Computed values

CH2OH on Al-terminated Al3Ti(110) was studied in optB88-vdW//rev-vdW-DF2 (remark: the same calculation in rev-vdW-DF2 missed its lab check), where its energy of formation from CH4(g), H2O(g) and H2(g) equals 0.89 eV.

Within optB88-vdW//rev-vdW-DF2, CH3CHNHCH3 adsorbed on δ-Ni2Si(100) (b < a < c setting) with Ni termination (remark: the same calculation in rev-vdW-DF2 missed its lab check) is found to have an energy of formation from CH4(g), NH3(g) and H2(g) of 1.57 eV.

Within r2SCAN+rVV10//rev-vdW-DF2, CH3NCH on the silicon-terminated IrSi(011) surface, Miller index referred to axes b < a < c (remark: the same calculation in rev-vdW-DF2 missed its lab check) is found to have an energy of formation from CH4(g), NH3(g) and H2(g) of 1.61 eV.

Within rev-vdW-DF2, MoO(HCl)(NH)Cl2(ads) on β-Mo2N(001) (Mo/N-term.) (remark: this method missed its lab check; some starts fell apart, so it may be short-lived) is found to have an energy of formation from Mo(s), HCl(g), NH3(g), H2O(g) and H2(g) of -5.55 eV.

Pt(CH3)2Cp adsorbed on Si-terminated PtSi(011) (axes b < a < c) was studied in rev-vdW-DF2 (remark: this method missed its lab check), where its formation energy, ΔE_form, using solid Pt, CH4 gas and H2 gas as references equals 6.10 eV.

O_i defect in amorphous In-Zn oxide, cation ratio In:Zn = 1:1 (peroxide when q = 0, with d(O–In) = 2.16, 2.16 Å for one O, d(O–Zn) = 2.01 Å and d(O–In) = 2.23 Å for the other, εF at the CBM, O-rich limit (½O2 reference)) was studied in DFT-HSE06 (remark: a learned potential made the glass; not checked against measurements, and a related check on crystals missed; a single hole may be bound too weakly; one site in one model), where its charged-state formation energy (q = -1) equals 0.81 eV.

Within DFT-r2SCAN, holes self-trapped as a peroxide in the +2 charge state in amorphous indium gallium oxide (In:Ga atomic ratio 3:1) (located within a few Å of an O atom contributing to the VBM, whose bonds were originally 1.82 Å to Ga and 2.06 and 2.10 Å to In, εF at the CBM, relative to the defect-free host) (remark: a learned potential made the glass; not checked against measurements, and a related check on crystals missed; one site in one model) is found to have a charged-state formation energy (q = +2) of 1.72 eV.

Ti(CH3)(NH2)Cp2 adsorbed on N/Ti-terminated TiN(100) was studied in optB88-vdW//rev-vdW-DF2 (remark: the same calculation in rev-vdW-DF2 missed its lab check), where its E_f (vs. Ti(s), CH4(g), NH3(g), H2(g)) equals 8.78 eV.

Within r2SCAN+rVV10//rev-vdW-DF2, CCCHCCF2 adsorbed on Al-terminated θ-CuAl2(001) (remark: the same calculation in rev-vdW-DF2 missed its lab check) is found to have an energy of formation from CH4(g), HF(g) and H2(g) of 8.71 eV.

Within HISS, F_i defect in amorphous In-Ga oxide, cation ratio In:Ga = 1:1 (site of a threefold-coordinated fluoride anion at charge -1, F bound to Ga at 2.02 and 2.06 Å and In at 2.40 Å, EF at the bottom of the conduction band, ½F2 reference) (remark: a learned potential made the glass; not checked against measurements; one site in one model) is found to have a charged-state formation energy (q = -1) of -3.51 eV.

Within HISS, Cl_O in a-InGaZnO4 (cooling rate 270 K/ps) (O site, pre-defect bonds 1.82/1.84 Å to Ga and 2.31 Å to In, EF = EC, vs. ½Cl2 and ½O2) (remark: a learned potential made the glass; not checked against measurements; one site in one model; may include the glass's own relaxation) is found to have a charged-state formation energy (q = +1) of 3.08 eV.

Within optB88-vdW//rev-vdW-DF2, Ta(CH3O)3(NH3)/ε-TaN(10-11) (N-terminated surface) (remark: the same calculation in rev-vdW-DF2 missed its lab check) is found to have an energy of formation from Ta(s), CH4(g), H2O(g), NH3(g) and H2(g) of -3.30 eV.

Within RPBE on r2SCAN geometries, a neutral vacancy on the tantalum sublattice in tantalum disilicide [P6_222] (element-rich limits at μi = μi(pure element) or where a vacancy formation energy reaches zero, other compounds neglected) (remark: not checked against measurements) is found to have a formation energy under Ta-rich conditions of 2.99 eV and a formation energy under Si-rich conditions of 1.66 eV.

AlI2 on Al-terminated RuAl(100) with 20.5 O atoms per nm² preadsorbed (surface cell area 1.07 nm²) was studied in r2SCAN+rVV10//rev-vdW-DF2 (remark: the same calculation in rev-vdW-DF2 missed its lab check on clean surfaces; the surface itself rearranges; the layer rearranges into a lower form than its reference; may include a further rebuilding of the surface), where its formation energy, ΔE_form, using solid Al, HI gas and H2 gas as references equals -6.54 eV and its shift in adsorption energy vs. the clean surface (positive if weaker) equals -3.39 eV.

a-HfO2/a-InGaZn4O7 interface with a nearby oxygen vacancy (layer: amorphous InGaZn4O7, distance from interface 2: 4.0 Å, bonded atoms: 1 Ga + 2 Zn, Fermi level: VBM of a-InGaZn4O7, reference: O2 molecules) was studied in HISS (remark: one site in one model; not checked against measurements), where its ΔHf (q = +1) equals 0.99 eV and its ΔHf (q = 0) equals 3.74 eV.

an O vacancy near the interface of amorphous HfO2 on amorphous InGa3Zn2O8 (0.9 Å into the amorphous HfO2 from interface 2, at a site bonded to 2 Hf + 1 Zn, Fermi level at the VBM of amorphous InGa3Zn2O8, against O2 molecules) was studied in DFT-r2SCAN (remark: one site in one model; not checked against measurements), where its ΔHf (q = +1) equals 2.87 eV.